DFT results

## amorphous-phase InGaZnO4, Ga atom (bonded to 5 O; 3.14 Å from the defect) at an O vacancy holding two H (charge 0; as two H on metals; the missing O was bonded to 1 Ga and 2 Zn; nearest metals Zn at 1.5 Å, Zn at 2.7 Å, Zn at 2.8 Å, Zn at 3.5 Å and Ga at 3.5 Å)
LAK on r2SCAN geometries results
remark: such values missed their lab check; a learned potential made the glass; the structure isn't a minimum in HSE06; includes a lasting rearrangement of the glass
⁷¹Ga C_Q: -13.5 MHz